* MoRu4Co intermetallic (space group No. 146), +0.8% biaxial strain in the (0001) plane: DFT (PBEsol) (remark: without LO-TO splitting) ω_max(Γ) 252 cm^-1
* lanthanum gallium aluminum germanide La2GaAl2Ge (space group No. 187): DFT (r2SCAN) lattice parameter a 4.319 Å, unit cell dimension c 8.960 Å, D_calc 5.439 g/cm³, ⟨dNN⟩ 2.779 Å, smallest first-neighbour distance of gallium 2.494 Å, distance from Ga to its farthest first-shell neighbor 2.494 Å
* beta-KrF2 (space group No. 136), at 0.5 GPa: BEEF-vdW (remark: without LO-TO splitting) ω_max(Γ) 499 cm^-1
* ZrPtNiGa (space group P-6m2): PET-OMat-S (machine-learned potential) single-crystal elastic constant C44 52.47 GPa, polycrystalline Poisson's ratio ν (Hill average) 0.343, polycrystalline P-wave velocity 4.682 km s⁻¹, polycrystalline transverse sound velocity 2.290 km s⁻¹, θD^el 302.4 K
* cubic Hf3N4, +3% uniaxial strain along [110], other dimensions held: DFT (PBEsol) (remark: doubtful) static relative permittivity 42 [measured: Hf3N4 (amorphous): static permittivity = 30 (film, grown by atomic layer deposition)]
* Ga7P2As3Sb2 (space group R3m): DFT (PBEsol) (remark: without LO-TO splitting) ω_max(Γ) 351 cm^-1
* Zn3S2Se (space group No. 160), +1.5% biaxial strain in the (0001) plane: hybrid DFT (HSE06) calculated bandgap energy 2.8 eV
* RhCu (space group I41/amd): DFT (PBEsol) intrinsic resistivity at 300 K 22 uOhm cm
* Zn2SeTe (space group No. 156), at 2 GPa: DFT (r2SCAN) lowest q = 0 optical phonon frequency ν_opt (minus sign if imaginary) 28.27 cm^-1
* strontium silver platinum germanide SrAg2PtGe (space group No. 107): SG4 electronic density of states near the Fermi level (within about 0.2 eV) 0.452 states/eV per atom
* NaMgLaAg (space group F-43m), on the lattice of CaMgLaAg: DFT (r2SCAN) electronic density of states near the Fermi level (within about 0.2 eV) 0.956 states/eV per atom, average Fermi velocity 3.441 10⁵ m/s, intraband plasma frequency ωp (isotropic average) 3.839 eV, orientation-averaged ρλ product 13.46 10⁻¹⁶ Ω m²
* Mo2Ru3Ni intermetallic (space group No. 187): GAM average volume per atom 14 Å³/atom